We ran DFT-r2SCAN on an O atom (bonded to 3 In at 2.04 to 2.06 Å) in a-InZnO (In:Zn = 2:1) (defect-free, quenched sample 7) (remark: such values missed their lab check; a learned potential made the glass) and found that its ¹⁷O quadrupolar coupling constant C_Q is 4.87 MHz and its asymmetry parameter η of the electric field gradient tensor is 0.53.
We ran DFT-HSE06 on the point defect As_In in cubic InP [F-43m, cubic] (net spin 0 μB at charge +2 and 1 μB at charge +1) (remark: such values missed their lab check) and found that its full width at half maximum of the emission band at 0 K for electron capture at charge +2 is 0.20 eV and its emission bandwidth at 0 K for hole capture by a center of charge +1 is 0.19 eV.